Calculated properties

Formula; Case; Functional; Remark; Result
B-Ta2O5; P_i, using elemental reference phases for the atomic chemical potentials; r2SCAN with HSE06 band edges; "a lower state may be missing; an unsure finite-size correction; not checked against measurements"; "defect formation energy with EF halfway between the VBM and CBM -2.13 eV; defect charge state q (EF at midgap) 5 e"
hexagonal SiC (4H, P6₃mc) with 1.0×10²¹ Bi atoms/cm³ occupying 2.08% of the Si positions; ordered array of neutral impurities on quasi-cubic (k) sites, 4 nearest-neighbor C, pure host's r2SCAN lattice, local symmetry 3m, spin-orbit coupling neglected; HSE06 on r2SCAN geometries; "not checked against measurements; another form is close in energy, and other methods may prefer it"; calculated bandgap shift upon doping, measured between the host-like band edges -0.083 eV
electron ionization of gaseous AgBr with loss of a neutral bromine atom to leave Ag⁺ + 2e⁻; -; PBE0-D3(BJ)//ωB97X-D3(BJ); "not checked against measurements; includes a large, rough spin-orbit shift"; thermochemical onset at 0 K 10.39 eV
amorphous oxide with a metal composition of In:Ga:Zn = 2:1:1; "Ga atom (bonded to 4 O; to 5 O without the defect; 2.37 Å from the defect) at an O vacancy (charge 0; the missing O was bonded to 3 In and 1 Ga; nearest metals In at 1.5 Å, In at 1.9 Å, Ga at 2.4 Å, In at 2.8 Å and Zn at 3.2 Å)"; r²SCAN; "such values missed their lab check; a learned potential made the glass; includes a lasting rearrangement of the glass"; "C_Q(⁷¹Ga) 18.8 MHz; asymmetry parameter of the nuclear quadrupole interaction 0.20"